Q: What does r²SCAN+rVV10 give for LaBiSnS<sub>5</sub> [Pmc2<sub>1</sub>]?
A: The formation energy from the elements is -1.10 eV/atom.

Q: What does r2SCAN meta-GGA give for Co2Pt8Be7Ga3 [P4/mmm]?
A: The formation energy from the elements is -0.62 eV/atom.

Q: What does r2SCAN meta-GGA give for LaPtNbO<sub>6</sub> [Pc]?
A: The formation energy from the elements is -2.44 eV/atom.

Q: What does r2SCAN meta-GGA give for CoGa<sub>4</sub>Al [I4/mcm]?
A: The formation energy from the elements is -0.14 eV/atom.

Task: estimate the r2SCAN meta-GGA result for TaFe<sub>2</sub>B<sub>4</sub> [Immm].
Answer: formation energy from the elements -0.45 eV/atom

Task: estimate the r2SCAN meta-GGA result for FeBeSi [I4mm].
Answer: formation energy from the elements -0.25 eV/atom

Q: What does r²SCAN+U give for FePtInO<sub>5</sub> [Cc]?
A: The formation energy from the elements is -1.36 eV/atom.

Task: estimate the r2SCAN meta-GGA result for AlV<sub>14</sub>N<sub>15</sub> [R-3m].
Answer: formation energy from the elements -1.35 eV/atom